Calculated properties

| formula | system | functional | remark | A_iso(⁶⁹Ga) [MHz] | anisotropic part (A∥ − a_iso)/2 of the ⁶⁹Ga hyperfine interaction [MHz] |
|---|---|---|---|---|---|
| GaN | point defect Co_Ga, charge 0, spin 2, about Cs symmetry, nucleus: Ga with 4 N at 1.94 to 1.95 Å, 3.18 Å from the atom with the most spin, mean of 2 alike, the lower in isotropic coupling's size of 2 such | DD-PBE0 on HSE06 geometries | the isotropic part lacks core polarization | 1.47 | 0.85 |